DFT results

[r2SCAN+U] NaLi2MnAl3O7 (space group R3m, No. 160): magnetisation with spins free to turn = 0.00 T, net moment per magnetic atom with spins free to turn = 0.00 μB
[r2SCAN] MgMn3Al2Ge2 (space group P-4m2): magnetisation with spins free to turn = 0.57 T, lead of the lowest order, collinear or not, over parallel spins = 69 meV per magnetic atom